O-atom loss on electron ionization of gaseous Ru(O)H (products: RuH⁺ + O + 2 e⁻)
functional: PBE0-D3(BJ)//ωB97X-D3(BJ)
remark: not checked against measurements; a ground state's spin is unsure
reaction threshold energy from thermochemistry at 0 K: 13.06 eV

aluminum and cerium co-doped monoclinic HfO2 (P21/c) on 12.5% and 6.25% of cation sites respectively, with 3.12% of O sites vacant for charge compensation, zero stress, one Hf26Al4Ce2O62 special quasirandom structure (SQS)
functional: r²SCAN
remark: not checked against measurements
shortest axis of the pseudocubic unit cell: 5.100 Å
middle pseudocubic lattice parameter: 5.130 Å
largest of the three pseudocubic cell lengths: 5.302 Å

amorphous Ga-Zn-O with Ga:Zn = 1:1, Zn atom (bonded to 4 O at 1.93 to 2.01 Å), defect-free, melt-quenched sample 2
functional: r²SCAN
remark: such values missed their lab check; a learned potential made the glass
C_Q (e²qQ/h) of ⁶⁷Zn: -13.8 MHz
EFG asymmetry parameter η: 0.62

H-terminated Si(110), reaction GeCl4(g) + H* → GeCl3* + HCl(g) (exchange with a surface group; the two bonds swap partners) at a surface Si atom, lateral cell size 1.25 nm²
functional: HSE06-D3(BJ)//r2SCAN+rVV10 with a ωB97M-V cluster correction
remark: not checked against measurements
E_a (from the adsorbed state): 2.68 eV
transition-state energy relative to the separated reactants: 2.28 eV
reverse activation energy relative to the adsorbed products: 2.58 eV
overall energy barrier including desorption (largest rise from any state to a subsequent one): 2.68 eV

non-crystalline InGaZnO4, In atom (neighbours O at 2.11, 2.15, 2.21 and 2.37 Å; H at 1.73 Å; nearest metal Zn at 3.06 Å; 1.73 Å from the defect) at interstitial H (charge -1; as H on metal; nearest metals In at 1.7 Å, Ga at 2.4 Å, In at 2.6 Å, In at 3.1 Å and In at 3.2 Å)
functional: r²SCAN
remark: such values missed their lab check, which had only other elements; a learned potential made the glass; usually not the lowest form at this charge
¹¹⁵In quadrupolar coupling constant C_Q: -340 MHz
EFG asymmetry parameter η: 0.60

reactant complex (RC) for gas-phase formation of MoO(OB(OSiH3)2)(OH)Br2 from MoO2Br2 and B(OH)(OSiH3)2, singlet; second reactant: a molecular model of boron's hydroxyl; surface modeled: silica
functional: PBE0-D3(BJ)//ωB97X-D3(BJ)
remark: not checked against measurements
enthalpy minus the summed enthalpies of the isolated reactants, all at 298 K: -25.8 kJ/mol

the aqueous cleavage of the Si-Si bond of Si(SiH3)F2-SiH3 (a cluster model of silicon) by HF2⁻, 3 further explicit waters, etchant at 1 mol/L, associative path
functional: ωB97M-V/SMD//B3LYP-D4
remark: this method missed its lab check
electronic energy of the fourth transition state relative to the separated reactants (2 H transfers): -33.7 kJ/mol
electronic energy ΔE of the product complex referenced to the free reactants: -199.2 kJ/mol

gaseous AlCpCl2, name: dichloro(cyclopentadienyl)aluminium
functional: ωB97M-V//ωB97X-D3(BJ)
remark: not checked against measurements
ionisation energy (vertical): 9.45 eV
adiabatic ionization energy: 8.91 eV
EA_ad (rearranged anion structure): 0.58 eV
VDE of the rearranged anion: 2.43 eV

reaction Ru(Cp)* → Ru(cyclo[CCHCHCHCH])* + H* on Ru(0001)
functional: optB88-vdW//rev-vdW-DF2
remark: the same calculation in rev-vdW-DF2 missed its lab check
transition-state energy relative to the adsorbed reactant: 1.08 eV

ordinary Ge–Ge bond in the vicinity of the Ge(001)/GeO2 interface, 1.1 Å into the Ge from interface 1, total charge 0, reaction: Ge-Ge + H2 → Ge-H + H-Ge
functional: r2SCAN + transition-state theory with a kT/h prefactor
remark: one path at one site in one model; not checked against measurements
decadic logarithm of the ZPVE-corrected rate constant of the reverse reaction in s⁻¹ at 125 °C: -4.5
decadic logarithm of the ZPVE-corrected rate constant of the reverse reaction in s⁻¹ at 400 °C: 2.8

clean tungsten (110) surface, reaction Si(nPr)(OMe)3 → Si(nPr)(OMe)2* + OMe* (Si(nPr)(OMe)3 = trimethoxy(propyl)silane), 1.13 nm² slab cell, gas phase at 10 Pa
functional: transition-state theory on optB88-vdW//r2SCAN+rVV10
remark: r2SCAN+rVV10 missed its lab check on sticking probabilities; the adsorbed molecule has a nearly broken bond
log10(net TOF / s⁻¹) at 150 °C, without competing reactions: 4.3
log10(net TOF / s⁻¹) at 250 °C, without competing reactions: 4.3
log10(net TOF / s⁻¹) at 350 °C, without competing reactions: 4.0
log10(net TOF / s⁻¹) at 450 °C, without competing reactions: 1.6

bare Ru(0001) vs. amorphous Si3N4 (4.3 nm⁻² NH2, 4.3 nm⁻² NH), initial uptake of tricarbonyl(2,3-dimethylbutadiene)ruthenium with no inhibitor, precursor partial pressure 10 Pa
functional: transition-state theory on rev-vdW-DF2//r2SCAN+rVV10 (no better than guessing on published processes)
remark: this method missed its lab check on sticking probabilities; first steps on ideal surfaces, not a film's selectivity; one patch of a glass that a learned potential made; the slab has a lower form; this approach missed its lab check on selectivity; uptake on Ru(0001) may be too high
log10 of the ratio of the uptake rate on Ru(0001) to that on Si3N4 at 150 °C: 17.5
log10 of the ratio of the uptake rate on Ru(0001) to that on Si3N4 at 250 °C: 15.0
log10 of the ratio of the uptake rate on Ru(0001) to that on Si3N4 at 350 °C: 13.3

gaseous TeCl3, name: tellurium trichloride
functional: CCSD(T)//ωB97X-D3(BJ)
remark: not checked against measurements
ionisation energy (vertical): 9.15 eV
adiabatic ionization energy: 7.71 eV
electron affinity (vertical): 3.01 eV
anion vertical detachment energy: 3.95 eV

Fe-doped monoclinic ZrO2 (P21/c) with Fe on 6.25% of cation sites and charge-compensating vacancies on 1.56% of O sites, zero stress, one Zr30Fe2O63 special quasirandom structure (SQS)
functional: r2SCAN+rVV10
remark: not checked against measurements
mean high-frequency relative permittivity: 4.96

SiO2 (amorphous, Si:OH = 6:1, model formula Si36O75H6), one CH4 molecule, most favorable site in one cell, center to nearest glass atom 3.13 Å before insertion, shortest contact after insertion 2.43 Å for H–O, no thermal motion
functional: r2SCAN+rVV10
remark: the glass is a bond-switching model
harmonic wavenumber ν̃ of the highest-frequency guest mode in a rigid glass matrix: 3150 cm^-1
harmonic wavenumber ν̃ of the 2nd highest guest mode in a rigid glass matrix: 3150 cm^-1
harmonic wavenumber ν̃ of the 3rd highest guest mode in a rigid glass matrix: 3140 cm^-1
4th highest harmonic frequency of the guest (host atoms fixed): 3020 cm^-1
5th highest harmonic frequency of the guest (host atoms fixed): 1550 cm^-1
6th highest harmonic frequency of the guest (host atoms fixed): 1550 cm^-1

gaseous Mg(NH2)(NEt2), name: amido(diethylamido)magnesium
functional: ωB97M-V without VV10//ωB97X-D3(BJ)
dipole moment: 0.27 D

zinc oxide, Ga–vacancy complex (Ga_Zn–V_Zn), charge +1, spin 1, about Cs symmetry, nucleus: O with 3 Zn at 2.00 to 2.01 Å, with the most spin, mean of 2 alike
functional: HSE
atomic p spin population ρ_p (PAW sphere): 0.685 electrons

β-Ga2O3 in C2/m, Mg on Ga's site next to interstitial H, charge +1, spin 1/2, on the Ga site with 6 O at a mean 2.00 Å, about C1 symmetry, nucleus: Mg with 6 O at 1.97 to 2.18 Å, part of the defect, 2.13 Å from the atom with the most spin
functional: DD-PBE0 on HSE06 geometries
remark: the isotropic part lacks core polarization
isotropic part of the ²⁵Mg hyperfine tensor: 2.16 MHz
magnesium-25 anisotropic HFCC b defined by A∥ = a_iso + 2b: -0.30 MHz

freestanding (100)-oriented rutile GeO2 (P42/mnm) film 6 cation layers thick, zero adsorbate coverage
functional: one-shot HSE06 on r2SCAN+rVV10 orbitals and geometries
remark: not checked against measurements; the k-mesh can miss a band edge
electron affinity from the bulk CBM, averaged over both surfaces: 5.87 eV

isolated Mo adatom on Cu(100) with 25% Pd in the top layer
functional: transition-state theory on PBEsol with r2SCAN+rVV10's prefactor
remark: not checked against measurements; the added element's arrangement is assumed
single-path hopping rate in the most favorable direction at 25 °C: 69 s⁻¹
single-path hopping rate in the most favorable direction at 100 °C: 9400 s⁻¹
single-path hopping rate in the most favorable direction at 250 °C: 2.5e+06 s⁻¹
single-path hopping rate in the most favorable direction at 400 °C: 5.7e+07 s⁻¹

gas-phase dissociative electron attachment e⁻ + WCp(CO)(NO) → W(CO)(NO)⁻ + Cp
functional: ωB97M-V//ωB97X-D3(BJ)
remark: not checked against measurements; a ground state's spin is unsure; spin-contaminated
reaction threshold energy from thermochemistry at 0 K: 3.38 eV

a Si dangling bond (backed by two Si and one O) near the interface of SiO2 on Si(001), 1.2 Å into the Si from interface 1, total charge 0, reaction: Si• + H2S → Si-SH + H
functional: r²SCAN
remark: one path at one site in one model; the bonds that change differ from those named; the released atom ends up bonded, not free; not checked against measurements
barrier height for the reverse reaction: 1.04 eV

a-In–Ga–Zn–O with cation ratio In:Ga:Zn = 3:1:2, Ga atom (bonded to 5 O at 1.86 to 2.12 Å), defect-free, melt-quenched sample 6
functional: r²SCAN
remark: such values missed their lab check; a learned potential made the glass; the sign means little, as η is near 1
⁷¹Ga NMR quadrupolar coupling parameter C_Q: 9.4 MHz
EFG asymmetry parameter η: 0.90

In-substituted wurtzite Al0.67Sc0.33N (2.08% cation-site substitution), zero stress, single Al31Sc16InN48 SQS, homogeneous polarization switching via the nonpolar h-BN-like phase
functional: HSE06 on r2SCAN+rVV10 geometries
remark: not checked against measurements
ferroelectric switching barrier: 85.3 meV per formula unit

silica, recoiling Si atom, 180-atom α-quartz-type supercell at 0 K, 29.7 eV transferred to a primary knock-on atom with 4 bonded O neighbors, impulse approx. 3° from a PKA→O bond vector and 3° from the direction toward a bonded neighbor, polar angle 109° from c, O atom at forward distance 1.6 Å and perpendicular distance 0.1 Å, individual trajectory
functional: RPBE on r2SCAN geometries
remark: not checked against measurements
stored defect energy after relaxation: 9.13 eV

Mo(321) with adsorbed SiCl4
functional: detailed balance with unit sticking on rev-vdW-DF2
remark: this method missed its lab check on binding energies; some starts fell apart, so it may be short-lived
log10 k_des (s⁻¹) at 200 °C: 7.9
log10 k_des (s⁻¹) at 300 °C: 9.1
log10 k_des (s⁻¹) at 400 °C: 10.0

isolated neutral Cl–Cu atom pair, lowest-energy electronic state found
functional: scalar-relativistic r2SCAN
E(next) − E(lowest) for the electron configurations found at R = 0.25 Å: 0.24 eV
E(next) − E(lowest) for the electron configurations found at R = 0.45 Å: 0.27 eV
E(next) − E(lowest) for the electron configurations found at R = 0.5 Å: 0.82 eV

H atom transfer from adsorbed CH3NHC to the Si-terminated CoSi2(111) surface, leaving CH2NHC*
functional: RPBE//rev-vdW-DF2
remark: not checked against measurements
reaction energy with each species adsorbed separately: 0.28 eV

TaSi2 in P6222, Ru migration by the interstitial mechanism
functional: optB86b-vdW on r2SCAN geometries
remark: not checked against measurements
migration barrier E_m (∥ [100]): 2.04 eV
barrier to long-range 3D migration: 2.16 eV
formation energy of the highest transition state for Ru migration, referenced to bulk Ru: 4.69 eV

Si-N cleavage reaction in silicon nitride wet etching by aqueous H2PO4⁻ (model cluster Si(NH2)2(OH)-NHSiH3), associative pathway, 3 additional explicit waters, etchant concentration 1 mol/L
functional: LC-ωPBE-D3(BJ)/SMD//B3LYP-D4
remark: this method missed its lab check; the vibrations don't confirm a saddle
ΔG‡ for Si-N bond cleavage via TS3 measured from the separated reactants at 25 °C: -1.7 kJ/mol

amorphous In-Ga-Zn oxide (In:Ga:Zn = 4:2:3), O atom (bonded to 2 In and 1 Ga; 3.62 Å from the defect) at interstitial H (charge +1; as a hydroxyl; nearest metals Zn at 2.2 Å, Zn at 2.6 Å, In at 2.6 Å, In at 2.7 Å and In at 2.8 Å)
functional: LAK on r2SCAN geometries
remark: such values missed their lab check; a learned potential made the glass
¹⁷O NMR quadrupolar coupling parameter C_Q: 5.57 MHz

4H-SiC in P63mc, Si on C's site, 4H polytype, charge +1, spin 1/2, on the quasi-cubic site of C, about C1 symmetry, nucleus: Si with 4 C at 1.88 to 1.90 Å, 4.78 Å from the atom with the most spin
functional: r2SCAN on HSE06 geometries
remark: rough, as it's sensitive to the k-mesh; the isotropic part lacks core polarization
²⁹Si isotropic hyperfine coupling constant: 6.59 MHz
anisotropic HF interaction constant b for ²⁹Si (defined by A∥ = a + 2b): -3.42 MHz